Computed values

formula & symmetry & theory & hole effective mass at 15° from the c axis [m_e] \\
\hline
C$_{10}$H$_{16}$CaCuO$_{10}$ & P-1, no. 2 & r2SCAN+rVV10 & 46 \\